First-principles data

Ta3W in Pm-3n | DFT-r2SCAN | V/N: 17.8 Å³/atom
MgP2Sn2 in Cmc2_1 | DFT-PBEsol | calculated band-gap energy: 0.00 eV
lanthanum yttriate in P-3m1 | mBJ | calculated minimum vertical band gap: 5.080 eV
AlBiTe3 in P2_1/m | DFT-r2SCAN | V/N: 38.1 Å³/atom
lithium metatantalate in C2/m | DFT-r2SCAN (remark: without LO-TO splitting) | maximum zone-center phonon frequency (no LO-TO splitting): 903 cm^-1
InGa2P2Sb in Cm | DFT-HSE06 | E_f: -0.27 eV/atom
ordered W0.5Mo0.5Si in P2_1/m | PBEsol+DMFT | calculated band-gap energy: 0.00 eV
CrFeV4 in P4/mmm, under biaxial strain of -1% in the (001) plane | DFT-HSE06 | density of states within about 0.2 eV of the Fermi energy: 0.415 states/eV per atom | strain energy Es: 3.765 meV per atom | direction-averaged in-plane stress σip (positive for tension): -5.100 GPa
ordered Hg0.2Zn0.8Te in I-4m2, at a pressure of 6 GPa | SevenNet-0 (machine-learned potential) | V/N: 27.6 Å³/atom
SrCaMg4P2As2 in Cm | MS1 (remark: doubtful) | electron effective mass m*: 0.40 m_0
ordered Mg0.25Cd0.25Zn0.5S in P-42m | SevenNet-0 (machine-learned potential) | G_VRH: 23.59 GPa | VRH Young's modulus: 62.75 GPa | elastic modulus C11: 81.02 GPa | elastic modulus C12: 51.91 GPa | elastic modulus C13: 51.98 GPa | elastic modulus C33: 79.41 GPa
Br2CaPbTe in P2/m | rVV10 | hole conductivity effective mass (directional harmonic mean): 0.797 m_0 | G_VRH: 11.40 GPa | VRH Young's modulus: 29.31 GPa | largest normal-mode wavenumber at the simulation cell's Brillouin-zone center: 194.4 cm^-1 | energy relative to the composition-weighted average of Pb2TeBr2 and Ca2TeBr2 in their R-3m forms: -2.134 meV per atom | Voigt-Reuss-Hill Poisson ratio ν_VRH: 0.285